Simulation summary

1. orthorhombic ordered Sn0.25Si0.75O2 (No. 65), neutral silicon vacancy (VSi) (site 1 of 2), 24-atom cell: r2SCAN meta-GGA net spin magnetization integrated over the cell 4 Bohr magnetons, largest atomic spin magnetic moment 0.542 Bohr magnetons
2. argutite (GeO2), (101)-oriented surface, 9.7 Å film: DFT (PBEsol) ionization energy 7.34 eV